At the B2GP-PLYP-D3(BJ)//ωB97X-D3(BJ) level, the gas-phase dissociative electron attachment e⁻ + MoMe → Mo + CH3⁻ (remark: not checked against measurements) shows a 0 K thermochemical threshold energy of 2.15 eV.

At the PBE0-D3(BJ)//ωB97X-D3(BJ) level, the gas-phase dissociative ionization e⁻ + Ni(vtms)(CO)2 → Ni(CO)2⁺ + SiMe3(vinyl) + 2 e⁻ (vtms: vinyltrimethylsilane) (remark: not checked against measurements; the double hybrid and the other functionals disagree) shows a 0 K thermochemical threshold energy of 9.07 eV.

At the PBE0-D3(BJ)//ωB97X-D3(BJ) level, gas-phase negative ion formation via e⁻ + IF<sub>6</sub> → IF<sub>5</sub>⁻ + F (remark: not checked against measurements) shows a 0 K thermochemical threshold energy of -1.47 eV.

According to ωB97M-V//ωB97X-D3(BJ), gas-phase dissociative attachment (e + Ti(CF<sub>3</sub>)Cl<sub>3</sub> → CF<sub>3</sub> + TiCl<sub>3</sub>⁻) (remark: not checked against measurements) has a 0 K thermochemical threshold energy of -0.29 eV.

At the ωB97M-V//ωB97X-D3(BJ) level, gas-phase dissociative attachment (e + SiCl<sub>3</sub>(NH<sub>2</sub>) → NH<sub>2</sub> + SiCl<sub>3</sub>⁻) (remark: not checked against measurements) shows a 0 K thermochemical threshold energy of 1.71 eV.

At the ωB97M-V//ωB97X-D3(BJ) level, the gas-phase dissociative ionization e⁻ + LaCl2(NEtMe) → LaCl2 + NEtMe⁺ (rearranged) + 2 e⁻ (remark: not checked against measurements) shows a 0 K thermochemical threshold energy of 9.03 eV.

At the PBE0-D3(BJ)//ωB97X-D3(BJ) level, the gas-phase ion-pair formation e⁻ + MgCp2 → MgCp⁺ + Cp⁻ + e⁻ (remark: not checked against measurements) shows a 0 K thermochemical threshold energy of 8.22 eV.

According to r²SCAN-D4//ωB97X-D3(BJ), the gas-phase ion-pair formation e⁻ + Mo(C4H6)(CO)2 → Mo(C4H6)(CO)⁻ + CO⁺ + e⁻ (ligand: butadiene) (remark: not checked against measurements; a ground state's spin is unsure) has a 0 K thermochemical threshold energy of 15.06 eV.

At the r²SCAN-D4//ωB97X-D3(BJ) level, the electron-induced loss of a singly charged chlorine cation from gas-phase TiF<sub>3</sub>Cl leaving neutral TiF<sub>3</sub> and 2 free electrons (remark: not checked against measurements) shows a 0 K thermochemical threshold energy of 17.41 eV.

According to ωB97M-V//ωB97X-D3(BJ), the electron-impact fragmentation of SnOI<sub>2</sub> gas into a rearranged SnOI⁺ cation and the atomic anion I⁻ (remark: not checked against measurements) has a 0 K thermochemical threshold energy of 6.29 eV.

At the PBE0-D3(BJ)//ωB97X-D3(BJ) level, the gas-phase dissociative electron attachment e⁻ + InBr3(NHMe2) → InBr2(NHMe2) + Br⁻ (remark: not checked against measurements) shows a 0 K thermochemical threshold energy of 0.22 eV.

According to ωB97M-V//ωB97X-D3(BJ), the gas-phase dissociative electron attachment e⁻ + AlF3(py) → AlF2(py)⁻ + F (py: pyridine) (remark: not checked against measurements; a ground state's spin is unsure; spin-contaminated) has a 0 K thermochemical threshold energy of 6.20 eV.

According to CCSD(T)//ωB97X-D3(BJ), the gas-phase dissociative electron attachment e⁻ + CClBr2I → CClBrI + Br⁻ (remark: not checked against measurements) has a 0 K thermochemical threshold energy of -1.04 eV.

According to r²SCAN-D4//ωB97X-D3(BJ), the reaction In(SiCl<sub>3</sub>)Cl<sub>2</sub>(g) + e⁻ → InCl<sub>2</sub>⁻(g) + SiCl<sub>3</sub>⁺(g) + e⁻ (remark: not checked against measurements) has a 0 K thermochemical threshold energy of 7.06 eV.

At the CCSD(T)//ωB97X-D3(BJ) level, the gas-phase dissociative electron attachment e⁻ + Si(iPr)Cl2 → Si(iPr)Cl⁻ + Cl (remark: not checked against measurements) shows a 0 K thermochemical threshold energy of 2.41 eV.

At the ωB97M-V//ωB97X-D3(BJ) level, the electron-induced loss of a singly charged hydrogen cation from gas-phase VH<sub>2</sub> leaving neutral VH and 2 free electrons (remark: not checked against measurements) shows a 0 K thermochemical threshold energy of 16.00 eV.

At the B2GP-PLYP-D3(BJ)//ωB97X-D3(BJ) level, the gas-phase ion-pair formation e⁻ + Ge(iPr)Cl3 → Ge(iPr)Cl2⁺ + Cl⁻ + e⁻ (remark: not checked against measurements) shows a 0 K thermochemical threshold energy of 7.90 eV.

According to CCSD(T)//ωB97X-D3(BJ), I⁻ production by DEA to gas-phase SiFBr<sub>2</sub>I with SiFBr<sub>2</sub> as the neutral fragment (remark: not checked against measurements) has a 0 K thermochemical threshold energy of 0.14 eV.

At the B2GP-PLYP-D3(BJ)//ωB97X-D3(BJ) level, the gas-phase dissociative electron attachment e⁻ + TeMe(SiH3) → TeMe⁻ + SiH3 (remark: not checked against measurements) shows a 0 K thermochemical threshold energy of 1.00 eV.

According to CCSD(T)//ωB97X-D3(BJ), the gas-phase dissociative ionization e⁻ + InH3(NMe3) → InH2(NMe3)⁺ + H + 2 e⁻ (remark: not checked against measurements) has a 0 K thermochemical threshold energy of 8.61 eV.

At the r²SCAN-D4//ωB97X-D3(BJ) level, the gas-phase dissociative electron attachment e⁻ + GaMe2(OH2) → GaMe2⁻ + H2O (remark: not checked against measurements) shows a 0 K thermochemical threshold energy of -0.55 eV.

According to PBE0-D3(BJ)//ωB97X-D3(BJ), the gas-phase ion-pair formation e⁻ + Sn(NMe2)3 → Sn(NMe2)2⁺ + NMe2⁻ + e⁻ (remark: not checked against measurements) has a 0 K thermochemical threshold energy of 7.38 eV.

According to ωB97M-V//ωB97X-D3(BJ), the electron-induced heterolysis Mo(OH)<sub>2</sub> → Mo(OH)⁺ + OH⁻ in the gas phase (remark: not checked against measurements) has a 0 K thermochemical threshold energy of 9.96 eV.

According to CCSD(T)//ωB97X-D3(BJ), the gas-phase dissociative ionization e⁻ + OsOCl3 → OsCl3 + O⁺ + 2 e⁻ (remark: not checked against measurements; some of this molecule's thresholds have a large triples correction) has a 0 K thermochemical threshold energy of 18.65 eV.

According to PBE0-D3(BJ)//ωB97X-D3(BJ), the gas-phase DI channel e⁻ + HCS → 2e⁻ + CH⁺ + S (remark: not checked against measurements) has a 0 K thermochemical threshold energy of 17.16 eV.

According to CCSD(T)//ωB97X-D3(BJ), dissociative electron ionisation of isolated SnH(NH<sub>2</sub>)<sub>3</sub> (products: SnH(NH<sub>2</sub>)<sub>2</sub>, NH<sub>2</sub>⁺, 2 e⁻) (remark: not checked against measurements) has a 0 K thermochemical threshold energy of 14.35 eV.

At the ωB97M-V//ωB97X-D3(BJ) level, the gas-phase ion-pair formation e⁻ + InH3(NCMe) → InH2(NCMe)⁺ + H⁻ + e⁻ (NCMe: acetonitrile) (remark: not checked against measurements) shows a 0 K thermochemical threshold energy of 7.71 eV.

According to ωB97M-V//ωB97X-D3(BJ), the gas-phase DI channel e⁻ + CHF=CF → 2e⁻ + C<sub>2</sub>HF + F⁺ (parent molecule: 1,2-difluorovinyl radical) (remark: not checked against measurements) has a 0 K thermochemical threshold energy of 19.80 eV.

At the CCSD(T)//ωB97X-D3(BJ) level, gas-phase negative ion formation via e⁻ + TaOF<sub>3</sub> → TaF<sub>3</sub>⁻ + O (remark: not checked against measurements) shows a 0 K thermochemical threshold energy of 7.17 eV.

According to ωB97M-V//ωB97X-D3(BJ), the electron-induced loss of a singly charged fluorine cation from gas-phase SiF<sub>2</sub>(NiPr<sub>2</sub>) leaving neutral SiF(NiPr<sub>2</sub>) and 2 free electrons (remark: not checked against measurements) has a 0 K thermochemical threshold energy of 21.78 eV.

At the CCSD(T)//ωB97X-D3(BJ) level, F⁻ production by DEA to gas-phase TiF(NH<sub>2</sub>) with Ti(NH<sub>2</sub>) as the neutral fragment (remark: not checked against measurements) shows a 0 K thermochemical threshold energy of 3.29 eV.

According to B2GP-PLYP-D3(BJ)//ωB97X-D3(BJ), the gas-phase dissociative electron attachment e⁻ + Si(iPr)3 → Si(iPr)2⁻ + iPr (remark: not checked against measurements) has a 0 K thermochemical threshold energy of 1.69 eV.